Calculated properties

Pb3Zr5 [P63/mcm, #193], neutral V_Pb, 32-atom cell, Pb-rich growth conditions | DFT (r2SCAN) | formation enthalpy: 3.39 eV
Sb3AsTe3 [C2/m, #12], neutral V_Sb (site 1 of 3), 42-atom cell, chemical potentials of the pure elements | DFT (r2SCAN) (remark: doubtful: it includes the strain energy of another functional's geometry) | formation enthalpy: 1.29 eV
TaHf3Se8 [P-3m1, #164], neutral V_Se (site 3 of 4), 36-atom cell, chemical potentials of the pure elements | r2SCAN+D3(BJ) | formation enthalpy: 4.11 eV
ScZr2ZnN [P4/mmm], neutral O interstitial, 30-atom cell, from the pure elements | DFT (LDA) (remark: doubtful: it includes the strain energy of another functional's geometry) | formation enthalpy: -4.99 eV
Y5SbBi4 [Immm, #71], neutral V_Bi (site 1 of 2), 30-atom cell, chemical potentials of the pure elements | SevenNet-l3i5 (machine-learned potential) | formation enthalpy: 2.50 eV
V8Ta3Ti [P3m1, #156], neutral Vac_Ta (next to 4 Ta and 12 V), 36-atom cell, chemical potentials of the pure elements | DFT-PBEsol | formation enthalpy: 5.86 eV
Al7Zn2Sr3 [C2/m, #12], neutral V_Al (7-fold site), 36-atom cell, chemical potentials of the pure elements | SevenNet-l3i5 (machine-learned potential) | formation enthalpy: 0.76 eV
In2Cu2PdPtZr2 [P-4m2, #115], neutral In_Pd, 32-atom cell, chemical potentials of the pure elements | r2SCAN+SOC (remark: doubtful: it includes the strain energy of another functional's geometry) | formation enthalpy: 1.96 eV